First-principles data

orthorhombic KVHFCl₂ (#47) by DFT-r2SCAN (remark: doubtful: it includes the strain energy of another functional's geometry) -> mixing energy relative to KVF₂Cl₂ and KVH₂Cl₂ in the P4/mmm structure -9.935 meV/atom